First-principles data

Within r2SCAN meta-GGA, zinc substituting for hafnium near the interface of amorphous HfO2 on amorphous InGa3Zn2O8 (5.6 Å from interface 2 in a-HfO2, coordinated by 7 O) (remark: one site in one model; shallow levels aren't counted; includes a wider rearrangement of the stack) is found to have a stable charge state at the a-InGa3Zn2O8 VBM of 0.00 e and a q at E_F = E_CBM of amorphous InGa3Zn2O8 of -2 e. Within HSE06 hybrid DFT, a regular O atom (as a self-trapping site) near the interface of amorphous Al2O3 on amorphous InGa3Zn2O8 (1.9 Å into the amorphous Al2O3 from interface 2, at a site bonded to 2 Al) (remark: one site in one model; shallow levels aren't counted) is found to have a stable charge state at the a-InGa3Zn2O8 VBM of 2 e and a q at E_F = E_CBM of amorphous InGa3Zn2O8 of 0.00 e.